Calculated properties

Crystal	Symmetry	Theory	Result
tetragonal La5In2Sn	I4/mcm, No. 140	r2SCAN	magnetisation 0.013 T; spin polarisation at Fermi level 6 %
triclinic RaSrEuBiO6	P-1, No. 2	r2SCAN	magnetisation 0.43 T
Bi4MnFe3O12	P1	r2SCAN+U	magnetisation 0.046 T
tetragonal VMn6Ge	P4/mmm, No. 123	r2SCAN	magnetisation 0.41 T; spin polarisation at Fermi level -25 %
Y4RhSe2	Cmcm	r2SCAN+rVV10	magnetisation 0.019 T; spin polarisation at Fermi level 19 %
Mn3Cr3Ti2O16	P1	r2SCAN+U	magnetisation 0.69 T
monoclinic Ba6CuAg2	P2_1/c, No. 14	r2SCAN	magnetisation 0.018 T; spin polarisation at Fermi level -6 %
triclinic SrLaMnSnO6	P1, No. 1	r2SCAN+U	magnetisation 0.36 T
Li3PaPu2Te6	C2/m	r2SCAN+rVV10	magnetisation 0.39 T; spin polarisation at Fermi level 100 %
tetragonal Ca2Sc2Bi2S	I4/mmm, No. 139	r2SCAN+rVV10	magnetisation 0.067 T; spin polarisation at Fermi level 36 %
tetragonal Y4AgIn	P4/mmm, No. 123	r2SCAN	magnetisation 0.18 T; spin polarisation at Fermi level 12 %
trigonal Nb4V2Mo3	P-3m1, No. 164	r2SCAN	magnetisation 0.15 T; spin polarisation at Fermi level -34 %
TiCoRhGe	F-43m	r2SCAN	magnetisation 0.43 T; spin polarisation at Fermi level 100 %
rhombohedral CuNi2Fe3(PO4)6	R3, No. 146	r2SCAN+U	magnetisation 0.41 T; spin polarisation at Fermi level 75 %
Zr6VRh5	Immm	r2SCAN	magnetisation 0.13 T; spin polarisation at Fermi level -16 %
orthorhombic TiNb6Rh	Cmmm, No. 65	r2SCAN	magnetisation 0.066 T; spin polarisation at Fermi level -5 %